Compound  Case  Functional  Remark  Quadrupole coupling C_Q of ¹⁷O [MHz]
amorphous InGaZnO4 of low density (4.75 g/cm³)  O atom (bonded to 1 In and 2 Ga; 3.74 Å from the defect) at interstitial H (charge -1; as a hydroxyl; nearest metals Ga at 2.3 Å, In at 2.6 Å, Zn at 3.0 Å, Ga at 3.1 Å and In at 3.1 Å)  HSE06 on r2SCAN geometries  such values missed their lab check; a learned potential made the glass; metals trap two of the electrons, and in HSE06 such forms are almost never as stable as charge +1  5.78